Calculated properties

HSE06 + spin-orbit coupling gives the InxGa1−xN (x = 0.125)–InxAl1−xN (x = 0.375) heterointerface, pseudomorphic on GaN(0001) (remark: the electron barrier from the first layer into the second missed its lab check) an electron barrier from the first layer into the second of -0.092 eV.

HSE06 + spin-orbit coupling gives In0.25Al0.625Ga0.125N/GaN on GaN(0001) an electron barrier from the first layer into the second of 0.048 eV.

HSE06 + spin-orbit coupling predicts that the Ge–Si0.65625Ge0.21875Sn0.125 heterointerface, pseudomorphic on Ge(001) (remark: the electron barrier from the first layer into the second missed its lab check) has an electron barrier from the first layer into the second of -0.243 eV.

HSE06 + spin-orbit coupling predicts that the InxAl1−xAs (x = 0.4375)–InxAl1−xP (x = 0.4375) heterointerface, pseudomorphic on In0.875Ga0.125P(001) has an electron barrier from the first layer into the second of -0.009 eV.

HSE06 + spin-orbit coupling gives the Al0.4375Ga0.5625P0.3125Sb0.6875–MgSe heterointerface, pseudomorphic on InP(110) (remark: this method failed a lab check: barrier for electrons) an electron barrier from the first layer into the second of -0.135 eV.

HSE06 + spin-orbit coupling gives the GaP1−xSbx (x = 0.6875)–InxGa1−xAs (x = 0.375) heterointerface, pseudomorphic on InP(110) an electron barrier from the first layer into the second of -0.778 eV and a theoretical first layer's gap of 0.924 eV.

HSE06 + spin-orbit coupling gives the AlxGa1−xAs (x = 0.6875)–In0.1875Al0.8125As0.1875P0.8125 heterointerface, pseudomorphic on GaAs(001) an electron barrier from the first layer into the second of -0.322 eV.

HSE06 + spin-orbit coupling gives the In0.25Al0.4375Ga0.3125N–InxAl1−xN (x = 0.3125) heterointerface, pseudomorphic on ZnO(10−10) (remark: the electron barrier from the first layer into the second missed its lab check) an electron barrier from the first layer into the second of 0.068 eV.

HSE06 + spin-orbit coupling gives the Hg0.125Zn0.875S0.5Te0.5–ZnS1−xTex (x = 0.3125) heterointerface, pseudomorphic on ZnSe(001) (remark: the hole barrier from the first layer into the second missed its lab check) an electron barrier from the first layer into the second of 0.262 eV.

HSE06 + spin-orbit coupling predicts that the AlAs1−xPx (x = 0.0625)–InxAl1−xP (x = 0.4375) heterointerface, pseudomorphic on AlAs0.9375P0.0625(001) has an electron barrier from the first layer into the second of 0.045 eV and a theoretical second layer's gap of 2.254 eV.

HSE06 + spin-orbit coupling predicts that GaP0.625Sb0.375/Ge0.96875Sn0.03125 on Ge(110) (remark: this method failed a lab check: barrier for electrons) has an electron barrier from the first layer into the second of -0.390 eV.

HSE06 + spin-orbit coupling gives Al0.3125Ga0.6875As0.25Sb0.75/In0.9375Ga0.0625As on In0.9375Ga0.0625As(110) an electron barrier from the first layer into the second of -0.941 eV and a theoretical first layer's gap of 0.867 eV.

HSE06 + spin-orbit coupling gives the InP1−xSbx (x = 0.625)–InP1−xSbx (x = 0.875) heterointerface, pseudomorphic on In0.5625Al0.4375Sb(001) an electron barrier from the first layer into the second of 0.088 eV, a hole barrier from the first layer into the second of -0.162 eV, a theoretical first layer's gap of 0.184 eV and a theoretical second layer's gap of 0.110 eV.

HSE06 + spin-orbit coupling gives the Al0.125Ga0.875P0.6875Sb0.3125–Ge heterointerface, pseudomorphic on Ge(110) (remark: this method failed a lab check: barrier for electrons) an electron barrier from the first layer into the second of -0.336 eV.

HSE06 + spin-orbit coupling predicts that the AlAs1−xSbx (x = 0.1875)–GaAs1−xSbx (x = 0.1875) heterointerface, pseudomorphic on AlAs0.8125Sb0.1875(001) has an electron barrier from the first layer into the second of -0.296 eV.

HSE06 + spin-orbit coupling predicts that the Si1−xGex (x = 0.875)–InxAl1−xP (x = 0.5) heterointerface, pseudomorphic on ZnSe(110) (remark: this method failed a lab check: barrier for electrons) has an electron barrier from the first layer into the second of 0.186 eV.